Crystal; Space group; System; Theory; Result
hexagonal Nb1 P1; P-6m2; -; GGA-PBE; "mean density of states in a window of roughly ±0.2 eV centred on EF 0.270 states/eV per atom; shear modulus (VRH average) 113.0 GPa; aggregate Young's modulus Y (VRH) 281.7 GPa; elastic stiffness constant C11 262.7 GPa; elastic stiffness constant C12 110.2 GPa; elastic stiffness constant C13 144.1 GPa"
tetragonal Fe3 Mn1 Ni4; I4/mmm; -; GGA-PBE; calculated energy band gap 0.00 eV
trigonal Ga1 In2 N1 Sb2; P3m1; -; GGA-PBE; heat of formation 0.21 eV atom⁻¹
hollandite-type KIr4O8; I4/m; under uniaxial strain of +2% in the [001] direction, other dimensions fixed; GGA-PBE; uniaxial stress (tension positive) 7.667 GPa